Calculated properties

Task: estimate the r2SCAN with semicore states result for a Zn atom (bonded to 4 O at 1.90 to 2.01 Å) in amorphous gallium-zinc oxide (1:5 Ga:Zn) (pristine, quenched model 4) (remark: such values missed their lab check; a learned potential made the glass; the sign means little, as η is near 1).
Answer: ⁶⁷Zn NMR quadrupolar coupling parameter C_Q -11.5 MHz